First-principles data

- otherwise H-passivated Si(001)-(2×1) surface, band of the Si-H stretch of SiH2 bonded to Cl and Ge (2 modes per cell) at the reacting site after the step SiH2Cl2(g) → SiH2Cl* + Cl* (at neighbouring atoms of two dimers in one row (bare Ge and bare Ge)), A_cell = 2.4 nm²: rev-vdW-DF2 (remark: the product may have lower forms) mean length of the stretching bonds 1.496 Å
- SiO2(101) (α-cristobalite, 4.9 single silanols/nm²), band of the Si-O stretch of O bonded to Hf and Si (mixed with the Hf-O stretch of O bonded to Hf and Si; motion of the slab's own bonds; one mode per cell) at the reacting site after the step O-H* + HfCp(NMe2)3 → O-Hf(C5H5)(NMe2)2* + HNMe2, A_cell = 1.6 nm²: r²SCAN+rVV10 (remark: the product may have lower forms) mean length of the stretching bonds 1.598 Å, Cartesian force constant between the bond's two atoms (along the bond) 27.9 eV/Å², share of the named motion in the band 59 %
- hydroxylated monoclinic HfO2(-111) slab carrying 2.3 bridging and 2.3 terminal OH groups per square nanometer, band of the symmetric W-F stretch of F bonded to W (mixed with the bend of OH bonded to two Hf; one mode per cell) at the reacting site after the step O-H* + WF6 → O-WF5* + HF, A_cell = 1.3 nm²: PBEsol (remark: the product may have lower forms) mean length of the stretching bonds 1.852 Å
- β-Si3N4(0001) with 6.0 NH2 and 6.0 NH per nm², band of the antisymmetric N-H stretch of weakly hydrogen-bonded NH2 bonded to Si (one mode per cell) at the reacting site after the step N-H* + SiMe2(NMe2)2 → N-SiMe2(NMe2)* + HNMe2, 1.5 nm² cell: r²SCAN+rVV10 (remark: the product may have lower forms) mean length of the stretching bonds 1.009 Å, Cartesian force constant between the bond's two atoms (along the bond) 42.6 eV/Å²
- otherwise H-terminated Ge(110), band of the symmetric Si-H stretch of SiH3 bonded to Ge (one mode per cell) at the reacting site before the step SiH3* → SiH* + H2(g) (at two bonded surface atoms (Ge-SiH3 and Ge-H)), A_cell = 1.4 nm²: r²SCAN+rVV10 mean length of the stretching bonds 1.486 Å, Cartesian force constant between the bond's two atoms (along the bond) 16.6 eV/Å²
- hydroxylated bixbyite-type In2O3(111) (3.4 bridging OH nm⁻²), band of the O-H stretch of OH bonded to three In (one mode per cell) at the reacting site before the step O-H* + MoO2Cl2 → O-MoO2Cl* + HCl, A_cell = 1.8 nm²: rev-vdW-DF2 mean length of the stretching bonds 0.974 Å
- hydroxylated α-Al2O3(0001), with 15.3 bridging OH per nm², band of the O-H stretch of hydrogen-bonded OH bonded to two Al (the higher in wavenumber of 2 such; one mode per cell) at the reacting site after the step O-H* + MoCl5 → O-MoCl4* + HCl, 1.4 nm² cell: r²SCAN+rVV10 (remark: the product may have lower forms) mean length of the stretching bonds 0.969 Å, Cartesian force constant between the bond's two atoms (along the bond) 45.3 eV/Å², hydrogen-bond length from H to O 1.98 Å
- AlN(10-10), with one NH2 on each top Al and one H on each top N, band of the N-H stretch of weakly hydrogen-bonded NH bonded to three Al (one mode per cell) at the reacting site after the step N-H* + SiMe3(NMe2) → N-SiMe3* + HNMe2, 0.9 nm² cell: r²SCAN+rVV10 (remark: the product may have lower forms) mean length of the stretching bonds 1.025 Å, Cartesian force constant between the bond's two atoms (along the bond) 37.9 eV/Å², hydrogen-bond length from H to N 2.50 Å